SnSSe (S-Sn-Se from the bottom) on ZrS2 bilayer as its top layer slides from the AbC AcB into the AbC BaC stacking, sites labeled bottom to top, uppercase for anions and lowercase for cations, strained to the same lattice parameter / r2SCAN+rVV10 (remark: not checked against measurements) / lattice parameter: 3.706 Å / biaxial strain Δa/a_0 of the ZrS2 sheet: 0.79 % / ε_biax of the SnSSe (S-Sn-Se from the bottom) layer: -0.81 % / absolute electrostatic potential step across an isolated SnSSe layer on this lattice: 0.303 V / change in the electrostatic potential step (top vacuum minus bottom vacuum): -49.1 mV / switchable 2D polarisation (half the magnitude of the change in vertical dipole per unit area): 0.217 pC/m
a bilayer of HfSSe (S-Hf-Se from the bottom) on HfSSe (Se-Hf-S from the bottom) sliding from AcB CaB to AcB AbC stacking, sites lettered from the bottom, anions in capitals / r2SCAN+rVV10 (remark: not checked against measurements) / lattice parameter fixed to that of the isolated monolayer: 3.687 Å / absolute electrostatic potential step across an isolated HfSSe layer on this lattice: 0.055 V / change in the electrostatic potential step (top vacuum minus bottom vacuum): 27.3 mV / switchable 2D polarisation (half the magnitude of the change in vertical dipole per unit area): 0.121 pC/m / binding energy between the layers: 16.12 meV Å⁻² / interlayer slip barrier: 12.30 meV per unit cell
a 4-layer stack of GaS in AbbA CaaC AccA CaaC stacking, sites lettered from the bottom, anions in capitals / optB86b-vdW (remark: not checked against measurements) / lattice parameter fixed to that of the isolated monolayer: 3.592 Å / electrostatic potential step Δφ across the slab (vacuum above minus below): 14.3 mV / 2D electric polarization along the upward surface normal: 0.127 pC/m
a bilayer of MoSSe (S-Mo-Se from the bottom) on MoSSe (Se-Mo-S from the bottom) sliding from AbA BcB to AbA CaC stacking, under a vertical pressure of 8 GPa, sites lettered from the bottom, anions in capitals / LDA (remark: not checked against measurements) / lattice parameter fixed to that of the isolated monolayer: 3.182 Å / change in the electrostatic potential step (top vacuum minus bottom vacuum): 365.2 mV / switchable 2D polarisation (half the magnitude of the change in vertical dipole per unit area): 1.617 pC/m / interlayer slip barrier: 69.10 meV per unit cell / barrier height per unit area along the sliding path: 7.883 meV Å⁻² / maximum shear stress along the interlayer sliding path: 2139 MPa
HfSSe (S-Hf-Se from the bottom) on HfS2 bilayer as its top layer slides from the AbC AcB into the AbC BaC stacking, sites labeled bottom to top, uppercase for anions and lowercase for cations, strained to the same lattice parameter / rev-vdW-DF2 (remark: not checked against measurements) / lattice parameter: 3.645 Å / change in the electrostatic potential step (top vacuum minus bottom vacuum): -73.7 mV / switchable 2D polarisation (half the magnitude of the change in vertical dipole per unit area): 0.326 pC/m
SnSSe on ZrSe2 with the Se plane at the interface (Se-Sn-S upward), sliding from AbC AbC to AbC BcA stacking, sites labeled bottom to top, uppercase for anions and lowercase for cations, strained to the same lattice parameter / rev-vdW-DF2 (remark: not checked against measurements) / lattice parameter: 3.763 Å / change in the electrostatic potential step (top vacuum minus bottom vacuum): -82.2 mV / switchable 2D polarisation (half the magnitude of the change in vertical dipole per unit area): 0.364 pC/m
a bilayer of GaSe-type Ga2SeTe (Te-Ga-Ga-Se from the bottom) on GaSe-type Ga2SeTe (Se-Ga-Ga-Te from the bottom) sliding from AbbA BccB to AbbA CaaC stacking, sites lettered from the bottom, anions in capitals / LDA (remark: not checked against measurements) / lattice parameter fixed to that of the isolated monolayer: 3.865 Å / change in the electrostatic potential step (top vacuum minus bottom vacuum): 84.0 mV / switchable 2D polarisation (half the magnitude of the change in vertical dipole per unit area): 0.372 pC/m / interlayer slip barrier: 19.19 meV per unit cell / barrier height per unit area along the sliding path: 1.483 meV Å⁻² / maximum shear stress along the interlayer sliding path: 339 MPa
6-layer MoS2 slab with layer registry AbA BcB CaC AbA CaC AbA, anions in capitals, anion positions in capital letters, lowest atomic plane first / LDA (remark: not checked against measurements) / lattice parameter fixed to that of the isolated monolayer: 3.120 Å / electrostatic potential step Δφ across the slab (vacuum above minus below): -251.1 mV / 2D electric polarization along the upward surface normal: -2.223 pC/m
bilayer of boron phosphide on WSSe (S-W-Se from the bottom) sliding from AbA Bc to AbA Ca stacking, sites labeled bottom to top, uppercase for anions and lowercase for cations, strained to the same lattice parameter / r2SCAN+rVV10 (remark: not checked against measurements) / lattice parameter: 3.217 Å / ε_biax of the WSSe (S-W-Se from the bottom) layer: -0.62 % / absolute electrostatic potential step across an isolated WSSe layer on this lattice: 0.722 V / biaxial strain of the boron phosphide layer: 0.56 % / interlayer binding energy (in AbA Bc stacking): 20.20 meV/Å²
antiparallel bilayer of GaSe-type AlTe sliding from AbbA BaaB to AbbA CbbC stacking, anion positions in capital letters, lowest atomic plane first / rev-vdW-DF2 (remark: not checked against measurements) / lattice parameter fixed to that of the isolated monolayer: 4.087 Å
AbbA/CaaC/BccB/CbbC-stacked 4-layer GaSe, anion positions in capital letters, lowest atomic plane first / optB86b-vdW (remark: not checked against measurements) / lattice parameter fixed to that of the isolated monolayer: 3.773 Å / electrostatic potential step Δφ across the slab (vacuum above minus below): 47.1 mV / 2D electric polarization along the upward surface normal: 0.417 pC/m
bilayer of GaSe-type Ga2SSe (S-Ga-Ga-Se from the bottom) on SnS2 sliding from AbC AbbA to AbC BccB stacking, sites labeled bottom to top, uppercase for anions and lowercase for cations, strained to the same lattice parameter / optB86b-vdW (remark: not checked against measurements) / lattice parameter: 3.677 Å / change in the electrostatic potential step (top vacuum minus bottom vacuum): 5.3 mV / switchable 2D polarisation (half the magnitude of the change in vertical dipole per unit area): 0.023 pC/m
bilayer of PtSSe (S-Pt-Se from the bottom) on PtSSe (Se-Pt-S from the bottom) sliding from AcB CbA to AcB AcB stacking, anion positions in capital letters, lowest atomic plane first / LDA (remark: not checked against measurements) / lattice parameter fixed to that of the isolated monolayer: 3.596 Å / sliding barrier (out of AcB AcB stacking): 156.39 meV per unit cell / sliding barrier per area (out of AcB AcB stacking): 13.963 meV/Å² / sliding barrier (out of AcB CbA stacking): 3.01 meV per unit cell / peak interlayer shear stress (out of AcB AcB stacking): 3044 MPa
bilayer of WSiGeN4 (N-Si-N-W-N-Ge-N from the bottom) on WSiGeN4 (N-Ge-N-W-N-Si-N from the bottom) sliding from AbBcBbA BaAcAaB to AbBcBbA CbBaBbC stacking, anion positions in capital letters, lowest atomic plane first / optB86b-vdW (remark: not checked against measurements) / lattice parameter fixed to that of the isolated monolayer: 2.957 Å / peak interlayer shear stress (out of AbBcBbA BaAcAaB stacking): 1328 MPa
bilayer of BiTeI (Te-Bi-I from the bottom) sliding from AbC AcB to AbC BaC stacking, anion positions in capital letters, lowest atomic plane first / LDA (remark: not checked against measurements) / lattice parameter fixed to that of the isolated monolayer: 4.281 Å / change in the electrostatic potential step (top vacuum minus bottom vacuum): -61.1 mV / switchable 2D polarisation (half the magnitude of the change in vertical dipole per unit area): 0.271 pC/m / sliding energy barrier per unit cell out of AbC BaC stacking: 27.08 meV per unit cell / sliding barrier per area out of AbC BaC stacking: 1.706 meV Å⁻² / sliding energy barrier per unit cell out of AbC AcB stacking: 22.05 meV per unit cell
bilayer of GaSe-type Ga2SSe (S-Ga-Ga-Se from the bottom) on H-MoTe2 sliding from AbA BaaB to AbA CbbC stacking, sites labeled bottom to top, uppercase for anions and lowercase for cations, strained to the same lattice parameter / rev-vdW-DF2 (remark: not checked against measurements) / lattice parameter: 3.603 Å / change in the electrostatic potential step (top vacuum minus bottom vacuum): -1.6 mV / switchable 2D polarisation (half the magnitude of the change in vertical dipole per unit area): 0.007 pC/m
single quintuple layer of Ga2SeTe2 in the α-In2Se3 type with Te-Ga-Se-Ga-Te atomic sheets from the bottom, polar starting point (bottom metal in tetrahedra, top metal in octahedra), relaxed / PBEsol (remark: not checked against measurements; another form is lower than the polar one) / lattice parameter: 4.014 Å / thickness between the outermost atomic planes: 6.53 Å / height of the central anion above the average metal height: 0.411 Å / 2D electric polarization along the upward surface normal: -7.86 pC/m / step in the planar-averaged electrostatic potential, upper vacuum minus lower: -0.888 V
two α-In2Se3-type In2S3 layers, the upper one fourfold side up and the lower one fourfold side down, sliding from AbBcA BaCcB to AbBcA CbAaC stacking, ε_xx = ε_yy = -2%, atomic planes listed from the bottom, A/B/C for anions and a/b/c for cations / rev-vdW-DF2 (remark: not checked against measurements; a layer's own planes slip at some shifts, so it may keep its form only by symmetry) / lattice parameter fixed to that of the isolated monolayer at the same strain: 3.813 Å / change in the electrostatic potential step (top vacuum minus bottom vacuum): -26.4 mV / switchable 2D polarisation (half the magnitude of the change in vertical dipole per unit area): 0.117 pC/m / maximum shear stress along the interlayer sliding path: 366 MPa
bilayer of GaSe-type GaInS2 (S-In-Ga-S from the bottom) on ZrS2 sliding from AbC AccA to AbC BaaB stacking, sites labeled bottom to top, uppercase for anions and lowercase for cations, strained to the same lattice parameter / optB86b-vdW (remark: not checked against measurements) / lattice parameter: 3.688 Å / change in the electrostatic potential step (top vacuum minus bottom vacuum): -40.0 mV / switchable 2D polarisation (half the magnitude of the change in vertical dipole per unit area): 0.177 pC/m / critical interlayer shear stress to slide out of AbC AccA stacking: 349 MPa
bilayer of GaSe-type GaInS2 (S-In-Ga-S from the bottom) on PtSe2 sliding from AbC AbbA to AbC BccB stacking, sites labeled bottom to top, uppercase for anions and lowercase for cations, strained to the same lattice parameter / LDA (remark: not checked against measurements) / lattice parameter: 3.669 Å / change in the electrostatic potential step (top vacuum minus bottom vacuum): -106.6 mV / switchable 2D polarisation (half the magnitude of the change in vertical dipole per unit area): 0.472 pC/m / ΔE_slide out of AbC AbbA stacking: 22.65 meV per unit cell / sliding energy barrier per unit area out of AbC AbbA stacking: 1.942 meV Å⁻² / sliding barrier out of AbC BccB stacking: 15.77 meV per unit cell
CuInP2S6-type monolayer of AgScP2Se6, polar-start relaxation, P pointing up / LDA (remark: not checked against measurements; it has no polar well) / lattice parameter: 6.328 Å / thickness between the outermost atomic planes: 3.49 Å / step in the planar-averaged electrostatic potential, upper vacuum minus lower: 0.000 V
a 6-layer stack of WS2 in AbA CaC BcB CaC AbA BcB stacking, sites lettered from the bottom, anions in capitals / LDA (remark: not checked against measurements) / lattice parameter fixed to that of the isolated monolayer: 3.131 Å / electrostatic potential step Δφ across the slab (vacuum above minus below): -78.6 mV / 2D electric polarization along the upward surface normal: -0.696 pC/m
bilayer of GaSe-type Ga2SeTe (Se-Ga-Ga-Te from the bottom) on ZrSe2 sliding from AbC AbbA to AbC BccB stacking, sites labeled bottom to top, uppercase for anions and lowercase for cations, strained to the same lattice parameter / rev-vdW-DF2 (remark: not checked against measurements) / lattice parameter: 3.856 Å
a bilayer of H-WSeTe (Se-W-Te from the bottom) sliding from AbA BaB to AbA CbC stacking, sites lettered from the bottom, anions in capitals / r2SCAN+rVV10 / lattice parameter fixed to that of the isolated monolayer: 3.419 Å